First-principles data

IrPd4In5 (space group Cmmm), (010) surface, slab: large; r2SCAN; energy of hydrogen adsorption with the regularized-restored SCAN (r²SCAN) functional: 0.03 eV; adsorption energy of CO calculated with the r²SCAN functional: -0.63 eV; r²SCAN adsorption energy difference ΔE_H − ΔE_CO: 0.66 eV
ZrMnGe (space group P4/nmm, tetragonal); r2SCAN; volume: 17 Å³/atom